First-principles data

- Ga8P7As (R3), neutral V(P) (site 1 of 3), 32-atom simulation cell, with respect to the elemental phases: DFT-HSE06 (remark: doubtful: it includes the strain energy of another functional's geometry) formation enthalpy 2.81 eV
- PtSbTe (P2_13), Bi(Pt), on 1 of 8 sublattice sites: DFT-PBEsol electronic density of states near the Fermi level (within about 0.4 eV) 0.445 states/eV per atom
- CuSc5S8 (F-43m), neutral Cu(S) (next to 1 Cu and 3 Sc), 28-atom simulation cell, with respect to the elemental phases: BEEF-vdW (remark: doubtful: it includes the strain energy of another functional's geometry) formation enthalpy 4.08 eV
- InAg2Au3 (P-6m2): SevenNet-l3i5 (machine-learned potential) elastic stiffness coefficient c44 8.83 GPa, Poisson's ratio (Voigt–Reuss–Hill average) 0.458, longitudinal acoustic velocity (polycrystalline average) 2.783 km/s, shear sound speed (polycrystalline) 0.775 km/s, Debye temperature from elastic constants 98.67 K
- YTe2 (P4/nmm), (100)-oriented surface, 15.3 Å thick film: optPBE-vdW (remark: doubtful: it includes the strain energy of another functional's geometry) E_surf 0.46 J m⁻²
- SrCaSi (F-43m), (110) surface, 10.4 Å film: vdW-DF-C09 E_vac − E_CBM 1.90 eV
- SrTiF6 (strontium fluorotitanate) (Fm-3m), Bi(Ti), on 1 of 4 sublattice sites: DFT-PBEsol total spin magnetic moment of the cell 1 μ_B, maximum site-projected spin moment 0.236 μ_B
- Ru2LaGeSi (I4mm): DFT-PBEsol (remark: without LO-TO splitting) highest-frequency Γ mode without LO–TO splitting 391 cm⁻¹
- RhSnBaGe2 (Fmm2): PET-OMat-S (machine-learned potential) Voigt–Reuss–Hill shear modulus 30.61 GPa, aggregate Young's modulus Y (VRH) 80.06 GPa, Poisson's ratio (Voigt–Reuss–Hill average) 0.308, longitudinal acoustic velocity (polycrystalline average) 3.942 km/s, shear sound speed (polycrystalline) 2.078 km/s, Debye temperature from elastic constants 241.1 K
- Cd8Sr12GeP15 (Cm): DFT-PBEsol (remark: doubtful) maximum site-projected spin moment 0.019 μ_B
- Re2SSe2Te (P-1): rVV10 average volume per atom 22.3 Å³ per atom
- AgLaAsF, slab model of the (100) surface, film thickness ~8 Å, plane indexed on the ordered lattice, Cl replacing the outermost F atoms: WC electronic density of states near the Fermi level (within about 0.2 eV) 0.260 states/eV per atom
- Pt4La3 (R-3), Y(La), on 1 of 12 sublattice sites: DFT-HSE06 electronic density of states near the Fermi level (within about 0.4 eV) 0.411 states/eV per atom
- GaFeLa2C (P4/mmm): MACE-MPA-0 (machine-learned potential) Voigt–Reuss–Hill shear modulus 31.10 GPa, aggregate Young's modulus Y (VRH) 81.84 GPa, elastic stiffness coefficient c11 125.5 GPa, elastic stiffness coefficient c12 42.10 GPa, elastic stiffness coefficient c13 36.01 GPa, elastic stiffness coefficient c33 197.8 GPa
- Zr2Hf3S5Se5 (Cm): HSE06+D3(BJ) (remark: doubtful: it includes the strain energy of another functional's geometry) formation enthalpy -1.69 eV/atom
- CoPtGe (P3m1), (11-20)-oriented surface, 6.1 Å thick film: DFT-r2SCAN electronic density of states near the Fermi level (within about 0.2 eV) 0.583 states/eV per atom, spin polarisation in the vicinity of the Fermi level -34.15 %, maximum site-projected spin moment 1.961 μ_B